a-InGaZnO4 at a low density of 4.75 g/cm³, O atom (bonded to 1 In, 1 Ga and 1 Zn; 2.34 Å from the defect) at interstitial H (charge -1; as a hydroxyl; nearest metals Zn at 2.3 Å, In at 2.6 Å, In at 2.7 Å, In at 2.8 Å and Ga at 2.9 Å); r2SCAN (remark: such values missed their lab check; a learned potential made the glass; metals trap two of the electrons, and in HSE06 such forms are almost never as stable as charge +1; includes a lasting rearrangement of the glass); nuclear quadrupole coupling constant C_Q of ¹⁷O: 3.77 MHz; electric field gradient asymmetry parameter: 0.46